Simulation summary

HSE06 run on Zn4CdMg2O7 (space group R3m, no. 160), -4.5% uniaxial strain parallel to [0001] finished: calculated Eg^dir = 2.120 eV